Formula, Symmetry, Theory, Result
Zr6IrZn, R-3, r²SCAN, "plasma frequency ωp 3.20 eV; vF,rms 2.75 ×10⁵ m/s; ρλ 14.7 ×10⁻¹⁶ Ω m²; minimum plasma frequency 3.17 eV; ωp,max 3.25 eV; product of resistivity and electron mean free path along the most favourable axis 14.3 ×10⁻¹⁶ Ω m²"
Sc2Zn16Ge, R3m, r²SCAN, "plasma frequency ωp 4.06 eV; vF,rms 6.07 ×10⁵ m/s; ρλ 19.5 ×10⁻¹⁶ Ω m²; minimum plasma frequency 3.79 eV; ωp,max 4.55 eV; product of resistivity and electron mean free path along the most favourable axis 17.4 ×10⁻¹⁶ Ω m²"
Cr5Ir6Si, Immm, r²SCAN, "plasma frequency ωp 2.88 eV; vF,rms 3.16 ×10⁵ m/s; ρλ 20.0 ×10⁻¹⁶ Ω m²; minimum plasma frequency 1.78 eV; ωp,max 3.58 eV; product of resistivity and electron mean free path along the most favourable axis 13.2 ×10⁻¹⁶ Ω m²"
CoRh6Ir, P4/mmm, r²SCAN, "plasma frequency ωp 5.31 eV; vF,rms 3.89 ×10⁵ m/s; ρλ 7.48 ×10⁻¹⁶ Ω m²; minimum plasma frequency 5.27 eV; ωp,max 5.38 eV; product of resistivity and electron mean free path along the most favourable axis 6.75 ×10⁻¹⁶ Ω m²"
CaLa3Ni, C2/m, r²SCAN, "plasma frequency ωp 1.66 eV; vF,rms 2.08 ×10⁵ m/s; ρλ 40.0 ×10⁻¹⁶ Ω m²; minimum plasma frequency 1.32 eV; ωp,max 1.83 eV; product of resistivity and electron mean free path along the most favourable axis 34.1 ×10⁻¹⁶ Ω m²"
LaSc2, C2/m, r²SCAN, "plasma frequency ωp 2.13 eV; vF,rms 1.98 ×10⁵ m/s; ρλ 23.7 ×10⁻¹⁶ Ω m²; minimum plasma frequency 1.68 eV; ωp,max 2.39 eV; product of resistivity and electron mean free path along the most favourable axis 19.8 ×10⁻¹⁶ Ω m²"
Zr2IrZn16, R3m, r²SCAN, "plasma frequency ωp 2.98 eV; vF,rms 4.57 ×10⁵ m/s; ρλ 27.5 ×10⁻¹⁶ Ω m²; minimum plasma frequency 2.48 eV; ωp,max 3.21 eV; product of resistivity and electron mean free path along the most favourable axis 24.0 ×10⁻¹⁶ Ω m²"
Sc2SiSb, Cmcm, r²SCAN, "plasma frequency ωp 2.52 eV; vF,rms 4.17 ×10⁵ m/s; ρλ 33.0 ×10⁻¹⁶ Ω m²; minimum plasma frequency 1.65 eV; ωp,max 3.44 eV; product of resistivity and electron mean free path along the most favourable axis 17.2 ×10⁻¹⁶ Ω m²"
Sr2SnSi, Amm2, r²SCAN, "plasma frequency ωp 2.37 eV; vF,rms 4.66 ×10⁵ m/s; ρλ 43.0 ×10⁻¹⁶ Ω m²; minimum plasma frequency 1.57 eV; ωp,max 2.93 eV; product of resistivity and electron mean free path along the most favourable axis 29.4 ×10⁻¹⁶ Ω m²"
Zr2Co2Sn, Cmmm, r²SCAN, "plasma frequency ωp 3.04 eV; vF,rms 3.02 ×10⁵ m/s; ρλ 17.8 ×10⁻¹⁶ Ω m²; minimum plasma frequency 2.04 eV; ωp,max 3.85 eV; product of resistivity and electron mean free path along the most favourable axis 11.3 ×10⁻¹⁶ Ω m²"
TiCu4ZnIn2, P4/mmm, r²SCAN, "plasma frequency ωp 3.90 eV; vF,rms 5.40 ×10⁵ m/s; ρλ 18.7 ×10⁻¹⁶ Ω m²; minimum plasma frequency 3.48 eV; ωp,max 4.10 eV; product of resistivity and electron mean free path along the most favourable axis 17.7 ×10⁻¹⁶ Ω m²"
Pt7AlSi2, I4/mmm, r²SCAN, "plasma frequency ωp 4.06 eV; vF,rms 5.29 ×10⁵ m/s; ρλ 17.5 ×10⁻¹⁶ Ω m²; minimum plasma frequency 3.93 eV; ωp,max 4.29 eV; product of resistivity and electron mean free path along the most favourable axis 13.9 ×10⁻¹⁶ Ω m²"
Rb2Tl2Cl5, Ima2, r2SCAN+rVV10, "plasma frequency ωp 1.87 eV; vF,rms 6.53 ×10⁵ m/s; ρλ 92.9 ×10⁻¹⁶ Ω m²; minimum plasma frequency 0.56 eV; ωp,max 2.39 eV; product of resistivity and electron mean free path along the most favourable axis 59.6 ×10⁻¹⁶ Ω m²"
Rh5Zn, Cmmm, r²SCAN, "plasma frequency ωp 4.79 eV; vF,rms 3.12 ×10⁵ m/s; ρλ 7.45 ×10⁻¹⁶ Ω m²; minimum plasma frequency 3.84 eV; ωp,max 5.35 eV; product of resistivity and electron mean free path along the most favourable axis 5.88 ×10⁻¹⁶ Ω m²"
TaNb2MoCo2, Fmm2, r²SCAN, "plasma frequency ωp 3.07 eV; vF,rms 2.59 ×10⁵ m/s; ρλ 14.4 ×10⁻¹⁶ Ω m²; minimum plasma frequency 2.90 eV; ωp,max 3.24 eV; product of resistivity and electron mean free path along the most favourable axis 13.2 ×10⁻¹⁶ Ω m²"
Ni9CuSb2, P4/mmm, r²SCAN, "plasma frequency ωp 2.34 eV; vF,rms 2.54 ×10⁵ m/s; ρλ 25.1 ×10⁻¹⁶ Ω m²; minimum plasma frequency 1.79 eV; ωp,max 2.57 eV; product of resistivity and electron mean free path along the most favourable axis 20.8 ×10⁻¹⁶ Ω m²"
Y2ZrPd3Al3, Amm2, r²SCAN, "plasma frequency ωp 3.60 eV; vF,rms 3.88 ×10⁵ m/s; ρλ 17.0 ×10⁻¹⁶ Ω m²; minimum plasma frequency 2.48 eV; ωp,max 5.09 eV; product of resistivity and electron mean free path along the most favourable axis 9.16 ×10⁻¹⁶ Ω m²"
KNa6Au4, P-6m2, r²SCAN, "plasma frequency ωp 3.21 eV; vF,rms 5.11 ×10⁵ m/s; ρλ 26.0 ×10⁻¹⁶ Ω m²; minimum plasma frequency 3.08 eV; ωp,max 3.27 eV; product of resistivity and electron mean free path along the most favourable axis 25.9 ×10⁻¹⁶ Ω m²"
TiNbAlC, P63mc, r²SCAN, "plasma frequency ωp 3.45 eV; vF,rms 4.56 ×10⁵ m/s; ρλ 19.7 ×10⁻¹⁶ Ω m²; minimum plasma frequency 3.26 eV; ωp,max 3.55 eV; product of resistivity and electron mean free path along the most favourable axis 19.3 ×10⁻¹⁶ Ω m²"
YCuGa, Pnma, r²SCAN, "plasma frequency ωp 3.66 eV; vF,rms 4.42 ×10⁵ m/s; ρλ 17.4 ×10⁻¹⁶ Ω m²; minimum plasma frequency 3.35 eV; ωp,max 4.20 eV; product of resistivity and electron mean free path along the most favourable axis 13.6 ×10⁻¹⁶ Ω m²"
Gd2ThP3, Immm, r²SCAN, "plasma frequency ωp 3.66 eV; vF,rms 6.76 ×10⁵ m/s; ρλ 25.5 ×10⁻¹⁶ Ω m²; minimum plasma frequency 3.18 eV; ωp,max 3.95 eV; product of resistivity and electron mean free path along the most favourable axis 22.2 ×10⁻¹⁶ Ω m²"
Ti3Fe2Rh, P4/mmm, r²SCAN, "plasma frequency ωp 4.25 eV; vF,rms 4.71 ×10⁵ m/s; ρλ 13.4 ×10⁻¹⁶ Ω m²; minimum plasma frequency 4.20 eV; ωp,max 4.36 eV; product of resistivity and electron mean free path along the most favourable axis 13.3 ×10⁻¹⁶ Ω m²"
Ti5Al2C2N, R-3m, r²SCAN, "plasma frequency ωp 2.96 eV; vF,rms 3.28 ×10⁵ m/s; ρλ 20.5 ×10⁻¹⁶ Ω m²; minimum plasma frequency 1.92 eV; ωp,max 3.36 eV; product of resistivity and electron mean free path along the most favourable axis 16.1 ×10⁻¹⁶ Ω m²"
Nb2AuZn, P21/m, r²SCAN, "plasma frequency ωp 3.24 eV; vF,rms 2.80 ×10⁵ m/s; ρλ 15.0 ×10⁻¹⁶ Ω m²; minimum plasma frequency 3.10 eV; ωp,max 3.34 eV; product of resistivity and electron mean free path along the most favourable axis 13.8 ×10⁻¹⁶ Ω m²"
Pt3Se4, R-3m, r2SCAN+rVV10, "plasma frequency ωp 3.90 eV; vF,rms 6.15 ×10⁵ m/s; ρλ 20.6 ×10⁻¹⁶ Ω m²; minimum plasma frequency 2.51 eV; ωp,max 4.43 eV; product of resistivity and electron mean free path along the most favourable axis 16.1 ×10⁻¹⁶ Ω m²"
CaYbAgSi3, Fmmm, r²SCAN, "plasma frequency ωp 1.98 eV; vF,rms 3.10 ×10⁵ m/s; ρλ 41.8 ×10⁻¹⁶ Ω m²; minimum plasma frequency 1.50 eV; ωp,max 2.48 eV; product of resistivity and electron mean free path along the most favourable axis 27.8 ×10⁻¹⁶ Ω m²"
Nb3Zn3N, Fd-3m, r²SCAN, "plasma frequency ωp 2.16 eV; vF,rms 1.95 ×10⁵ m/s; ρλ 22.7 ×10⁻¹⁶ Ω m²"
Hf3Au, Pm-3n, r²SCAN, "plasma frequency ωp 3.88 eV; vF,rms 4.01 ×10⁵ m/s; ρλ 14.0 ×10⁻¹⁶ Ω m²"
Sc2Mo4Cu3C3, C2/c, r²SCAN, "plasma frequency ωp 2.37 eV; vF,rms 2.40 ×10⁵ m/s; ρλ 22.7 ×10⁻¹⁶ Ω m²; minimum plasma frequency 1.79 eV; ωp,max 2.67 eV; product of resistivity and electron mean free path along the most favourable axis 17.9 ×10⁻¹⁶ Ω m²"
Sc2Pt2In, Immm, r²SCAN, "plasma frequency ωp 3.95 eV; vF,rms 4.97 ×10⁵ m/s; ρλ 17.8 ×10⁻¹⁶ Ω m²; minimum plasma frequency 2.22 eV; ωp,max 5.22 eV; product of resistivity and electron mean free path along the most favourable axis 11.5 ×10⁻¹⁶ Ω m²"
MoCoIr2, Amm2, r²SCAN, "plasma frequency ωp 2.86 eV; vF,rms 2.67 ×10⁵ m/s; ρλ 18.4 ×10⁻¹⁶ Ω m²; minimum plasma frequency 2.38 eV; ωp,max 3.47 eV; product of resistivity and electron mean free path along the most favourable axis 13.0 ×10⁻¹⁶ Ω m²"
BaGaGe, P63/mmc, r²SCAN, "plasma frequency ωp 3.20 eV; vF,rms 4.96 ×10⁵ m/s; ρλ 24.6 ×10⁻¹⁶ Ω m²; minimum plasma frequency 2.29 eV; ωp,max 3.57 eV; product of resistivity and electron mean free path along the most favourable axis 20.0 ×10⁻¹⁶ Ω m²"